First-principles data

Task: estimate the DFT-r2SCAN result for a two-dimensional (2D) nanosheet of GeBrI (+1% biaxial strain in its plane) (remark: doubtful).
Answer: E_vac − E_CBM 4.18 eV

Q: What does SCAN give for a two-dimensional (2D) nanosheet of GeTe (+3% biaxial strain in its plane)?
A: The E_vac − E_CBM is 3.58 eV.

Task: estimate the DFT-PBEsol result for a sheet of PtTe2.
Answer: E_vac − E_CBM 4.08 eV

Task: estimate the DFT (LDA) result for a two-dimensional (2D) nanosheet of GeSb2Te4 (remark: doubtful).
Answer: E_vac − E_CBM 4.34 eV

Task: estimate the DFT-r2SCAN result for a two-dimensional (2D) nanosheet of HSnPO3 (+2.25% uniaxial strain in its plane, at right angles to a shortest lattice vector, other dimensions held).
Answer: E_vac − E_CBM 1.77 eV

Q: What does DFT-PBEsol give for a two-dimensional (2D) nanosheet of ordered WSe1.5S0.5 (+0.5% biaxial strain in its plane) (remark: doubtful)?
A: The E_vac − E_CBM is 3.79 eV.

Task: estimate the HSE06@PBE result for a two-dimensional (2D) nanosheet of Mo3SSe3Te2 (+0.5% biaxial strain in its plane) (remark: doubtful).
Answer: E_vac − E_CBM 3.45 eV

Task: estimate the AM05 result for a two-dimensional (2D) nanosheet of BiScSeTe2 (+1.2% uniaxial strain along a shortest lattice vector).
Answer: E_vac − E_CBM 4.67 eV

Task: estimate the DFT-PBEsol result for a two-dimensional (2D) nanosheet of ordered W0.5Mo0.5S2.
Answer: E_vac − E_CBM 4.17 eV

Task: estimate the DFT-PBE result for a sheet of GdYBr6 (+0.5% biaxial strain in its plane).
Answer: E_vac − E_CBM 5.22 eV

Q: What does SCAN give for a sheet of HfSSe (+1.6% uniaxial strain along a shortest lattice vector)?
A: The E_vac − E_CBM is 5.02 eV.

Task: estimate the DFT (LDA) result for a two-dimensional (2D) nanosheet of SnSeS (+0.75% biaxial strain in its plane).
Answer: E_vac − E_CBM 5.56 eV

Task: estimate the DFT (LDA) result for a two-dimensional (2D) nanosheet of ordered Sn0.5Ge0.5Se (+4.5% biaxial strain in its plane).
Answer: E_vac − E_CBM 4.18 eV

Q: What does DFT (LDA) give for a sheet of KI?
A: The E_vac − E_CBM is 1.87 eV.

Task: estimate the DFT-HSE06 result for a two-dimensional (2D) nanosheet of SbOBr.
Answer: E_vac − E_CBM 4.53 eV

Q: What does DFT-PBE give for a sheet of HfZrS4 (+3.6% uniaxial strain along a shortest lattice vector, other dimensions held)?
A: The E_vac − E_CBM is 5.15 eV.

Task: estimate the BLYP result for a two-dimensional (2D) nanosheet of Zr2SnSe6.
Answer: E_vac − E_CBM 5.35 eV

Q: What does DFT-PBEsol give for a two-dimensional (2D) nanosheet of Pb3GeSe4 (remark: doubtful)?
A: The E_vac − E_CBM is 2.91 eV.

Task: estimate the optB86b-vdW result for a two-dimensional (2D) nanosheet of Sn2PtS2Se4.
Answer: E_vac − E_CBM 4.80 eV

Q: What does PBE+D3(BJ)+SOC give for a two-dimensional (2D) nanosheet of InS?
A: The E_vac − E_CBM is 4.34 eV.

Q: What does optB88-vdW give for a sheet of MoO2Br2?
A: The E_vac − E_CBM is 5.91 eV.

Q: What does LAK give for a two-dimensional (2D) nanosheet of B2PN (+1.6% uniaxial strain along a shortest lattice vector)?
A: The E_vac − E_CBM is 2.97 eV.

Q: What does optB88-vdW give for a two-dimensional (2D) nanosheet of ZrMoS4 (+3.6% biaxial strain in its plane)?
A: The E_vac − E_CBM is 6.29 eV.

Q: What does DFT-PBEsol give for a two-dimensional (2D) nanosheet of WSSe (+2% biaxial strain in its plane) (remark: doubtful)?
A: The E_vac − E_CBM is 4.33 eV.